Calculated properties

compound	symmetry	system	functional	remark	result
AlN(10-10), with one NH2 on each top Al and one H on each top N	-	band of the rock of NH2 bonded to Al (mixed with the wag of NH2 bonded to Al; the lower in wavenumber of 2 such; 4 modes per cell) at the reacting site after the step N-H* + HfCl4 → N-HfCl3* + HCl, 0.9 nm² cell	GGA-PBEsol	the product may have lower forms; less sure, as it couples to atoms that were held	intensity-weighted ⟨ν̃_harm⟩ 674 1/cm
monoclinic HfO2	P21/c	Mg on Hf's site next to N on O's site, charge +2, at a 3-fold site of O, C1 symmetry, local vibrational mode: the 2nd highest of 2, an asymmetric O-N-O stretch	r2SCAN meta-GGA	its lab check passed, but had no case like this	harmonic frequency 908 1/cm; harmonic vibrational frequency with the defect's ¹⁴N replaced by ¹⁵N 892 1/cm; harmonic wavenumber after ¹⁶O → ¹⁸O isotopic substitution of one oxygen atom 1.38 Å from the defect's nitrogen 892 1/cm
clean Ge(001)-2×1	-	band of the rock of SiH3 bonded to Si (2 modes per cell) at the reacting site after the step Si2H6(g) → Si2H5* + H* (at neighbouring atoms of two dimers in one row (bare Ge and bare Ge)), 2.6 nm² cell	rev-vdW-DF2	the product may have lower forms	intensity-weighted ⟨ν̃_harm⟩ 483 1/cm
Si(100)-(2×1), with one H on each dimer atom	-	band of the rock of CH3 bonded to C (mixed with the rock of CH2 bonded to two C; rock of CH2 bonded to C and Si; the 3rd highest in wavenumber of 3 such; one mode per cell) at the reacting site after the step Si-H* + Si(nPr)Cl3 → Si-Si(nPr)Cl2* + HCl, 1.2 nm² cell	r2SCAN+rVV10	the product may have lower forms	harmonic vibrational frequency 802 1/cm; harmonic wavenumber ν̃ of the deuterated analogue (D instead of H) 617 1/cm
gaseous TeCl2⁺	-	doublet, cation of: tellurium dichloride	ωB97X-D3(BJ)	-	harmonic frequency ω_1 (of 3 modes, lowest first) 152 1/cm; harmonic frequency ω_2 (of 3 modes, lowest first) 451 1/cm; harmonic frequency ω_3 (of 3 modes, lowest first) 462 1/cm
β-Si3N4	-	H_i-P_Si pair, charge 0, Cs symmetry, local vibrational mode: the highest of 3, mainly a stretch of N-H	RPBE at r2SCAN's lattice	-	harmonic frequency 3576 1/cm
(101) surface of α-cristobalite SiO2 with 4.9 Q³ silanols/nm²	-	band of the skeletal bend at CH bonded to two C and Hf (the lower in wavenumber of 2 such; 2 modes per cell) at the reacting site after the step O-H* + HfCp(NMe2)3 → O-Hf(C5H5)(NMe2)2* + HNMe2, 1.6 nm² cell	GGA-PBEsol	such values missed their lab check in r2SCAN+rVV10; the product may have lower forms	intensity-weighted ⟨ν̃_harm⟩ 612 1/cm
pristine Cu(111) slab	-	band of the bend of CH bonded to two C (mixed with the skeletal bend at C bonded to two C and N; the 8th highest in wavenumber of 8 such; one mode per cell) at the reacting site after the step aniline → NHPh* + H* (aniline dissociates at a bond to H), 0.9 nm² cell	r2SCAN+rVV10	such values missed their lab check in r2SCAN+rVV10; the product may have lower forms	harmonic vibrational frequency 743 1/cm
gaseous SiHFBr	-	name: bromofluorosilyl radical	ωB97X-D3(BJ)	-	harmonic frequency ω_1 (of 6 modes, lowest first) 207 1/cm; harmonic frequency ω_2 (of 6 modes, lowest first) 450 1/cm; harmonic frequency ω_3 (of 6 modes, lowest first) 684 1/cm; harmonic frequency ω_4 (of 6 modes, lowest first) 763 1/cm; harmonic frequency ω_5 (of 6 modes, lowest first) 889 1/cm; harmonic frequency ω_6 (of 6 modes, lowest first) 2198 1/cm
H-terminated Si0.5Ge0.5(100)-(2×1) (one H per dimer atom)	-	band of the rock of CH3 bonded to Si (mixed with the antisymmetric Si-C stretch of CH3 bonded to Si; the 2nd highest in wavenumber of 3 such; 2 modes per cell) at the reacting site after the step Si-H* + SiMe3(NMe2) → Si-SiMe3* + HNMe2, 1.2 nm² cell	r2SCAN+rVV10	one random arrangement of the alloy; the product may have lower forms	intensity-weighted ⟨ν̃_harm⟩ 746 1/cm
4H-SiC	-	H_i-Cl_C pair, 4H polytype, charge -1, C1 but nearly Cs symmetry, local vibrational mode: the highest of 3, mainly a stretch of Si-H	r2SCAN meta-GGA	-	harmonic frequency 2186 1/cm; harmonic frequency with the defect's H replaced by D 1565 1/cm
gaseous CuF2⁻	-	singlet, anion of: copper difluoride	ωB97X-D3(BJ)	-	harmonic frequency ω_1 (of 4 modes, lowest first) 172 1/cm; harmonic frequency ω_2 (of 4 modes, lowest first) 173 1/cm; harmonic frequency ω_3 (of 4 modes, lowest first) 464 1/cm; harmonic frequency ω_4 (of 4 modes, lowest first) 579 1/cm